Q: What does r2SCAN meta-GGA give for Fe incorporated on the Ir sublattice in trigonal ZrIrP (space group P31m) (1 in 9)?
A: The average DOS within approximately ±0.4 eV of the Fermi level is 0.460 states/eV per atom, the near-E_F spin polarization is -0.40 %, the total magnetization of the cell is 2.946 μ_B and the highest spin moment of any atom is 2.234 μ_B.

Task: estimate the r2SCAN meta-GGA result for the monoclinic strontium metavanadate(010) surface (space group C2/m) (5.4 Å film).
Answer: surface energy σ 0.61 J/m^2

Task: estimate the r2SCAN meta-GGA result for Cl incorporated on the Se sublattice (site 2 of 4) in rhombohedral Cd5Hg3S4Se4 (space group R3m) (1 in 12).
Answer: unit-cell edge length a 4.262 Å, cell parameter along the c axis 84.05 Å, average distance from the dopant site to its 4 nearest neighbors 2.920 Å and per-atom volume change ΔV/V_0 0.837 %

Q: What does r2SCAN+D3(BJ) give for Sr incorporated on the La sublattice in hexagonal CsRbLa2O4 (space group P-6m2) (1 in 8)?
A: The total magnetization of the cell is 1 μ_B and the highest spin moment of any atom is 0.147 μ_B.

Task: estimate the r2SCAN meta-GGA result for the (110) surface of MnFeCoPd (space group P4mm) (7.7 Å film).
Answer: surface energy σ 1.83 J/m^2

Q: What does r2SCAN+D3(BJ) give for monoclinic InSbSe (space group Cm)?
A: The mean atomic volume is 33.6 Å³ per atom.

Q: What does PET-MAD-S 1.6 (machine-learned potential) give for zircon-type scandium orthovanadate?
A: The polycrystalline shear modulus in the Voigt-Reuss-Hill approximation is 51.80 GPa, the Hill-averaged Young's modulus is 139.8 GPa, the C11 is 260.9 GPa, the C12 is 80.68 GPa, the C13 is 100.3 GPa and the C33 is 313.4 GPa.

Task: estimate the HSE06 hybrid DFT result for rhombohedral CdAlSbTe (space group R3m).
Answer: calculated maximum gap around the Fermi energy 1.700 eV and calculated occupied-unoccupied gap 1.700 eV